Compound & Space group & System & Method & Percentage contribution of four-phonon processes to the scattering of heat-carrying phonons & Percentage of κ$_{lat}$ carried by phonon coherences \\
\hline
double perovskite Sr$_2$AlNbO$_6$ & - & at 600 K & r²SCAN & 26 & 23 \\
Sc$_2$MoO$_6$ & No. 136 & at 300 K & r²SCAN & 14 & 18 \\